Compound  Symmetry  System  Method  Remark  Conduction band minimum below the vacuum level [eV]  experiment
NNbO  I4_1md  (110) slab, 4.2-Å-thick slab  DFT (PBEsol)  -  4.57  -
HfSiC2  R3m  (11-20) surface, 9.8 Å film  DFT (PBEsol)  -  2.99  -
NiO6P2  P-31m  (11-20) slab, 9.0-Å-thick slab  DFT (r2SCAN)  not the ground state  5.41  -
zinc blende Si0.5Ge0.5  -  (110) slab, 5.9 Å film with H-terminated surfaces  DFT (r2SCAN)  -  3.06  -
1T-Se2Sn  -  2D sheet, 4L  r2SCAN+rVV10  -  5.37  Se2Sn (P-3m1): electron affinity 5.18 eV (n-type)
wurtzite InN  P6_3mc  (10-10) slab, 15.5-Å-thick slab  optB88-vdW  -  5.06  InN (P63mc): electron affinity 5.8 eV
ScInAl2O6  P-3m1  (10-10) surface, 11.2 Å film  DFT (PBEsol)  -  3.88  -
NaLiSe  F-43m  (110) surface, 4.6 Å film  DFT (PBEsol)  doubtful: the cells may differ in a second way, such as a distortion that only some of them made, so their differences needn't come from the stated change  1.93  -
Zn5SSe2Te2  R3m  (11-20) surface, 4.1 Å film  DFT (LDA)  -  3.35  -
hexagonal TeZn  P6_3mc  (10-10) slab, 7.5-Å-thick slab  PBE0@PBE  -  2.92  TeZn (cubic, F-43m): electron affinity 3.53 eV (298 K)
magnesium cadmium chloride (MgCd2Cl6)  P-31m  2D sheet, 2L  PBE+D3(BJ)  -  3.99  -
scandium indium gallium nitride (Sc3In2GaN6)  C2/m  (010) slab, 9.6-Å-thick slab  hybrid DFT (HSE06)  -  2.93  -